We ran r²SCAN+rVV10 on O diffusion in the Ru bulk (remark: the same calculation in r2SCAN missed its lab check) and found that its activation energy of diffusion, Ea, with any defect formation energy included is 1.13 eV. When gallium grain-boundary diffusion along the CSL Σ5 (310)[001] symmetric tilt boundary in face-centred cubic copper is calculated with RPBE (remark: the same calculation in r2SCAN missed its lab check), the diffusion activation energy along [001], including any defect formation is 0.68 eV, the diffusion activation energy along [1-30], including any defect formation is 0.88 eV, the activation energy in the easiest direction minus the bulk value is -0.94 eV and the activation energy in the easiest direction minus the bulk value, plus the segregation energy is -1.11 eV. We ran DFT (r2SCAN) on In diffusion in the Rh bulk (remark: this method missed its lab check) and found that its activation energy of diffusion, Ea, with any defect formation energy included is 3.43 eV. When C diffusion along the Σ7 (321)[-111] symmetric tilt grain boundary in bcc Mo is calculated with DFT-PBEsol (remark: the same calculation in r2SCAN missed its lab check), the diffusion activation energy along [-111], including any defect formation is 0.59 eV, the diffusion activation energy along [1-45], including any defect formation is 2.86 eV, the activation energy in the easiest direction minus the bulk value is -0.74 eV and the activation energy in the easiest direction minus the bulk value, plus the segregation energy is -2.58 eV.